Simulation summary

Calculations on Ga$_{3}$Al$_{3}$PAs$_{5}$ [P3m1, No. 156] with GFN1-xTB (tight binding) yield a mean atomic volume of 23 Å³/atom.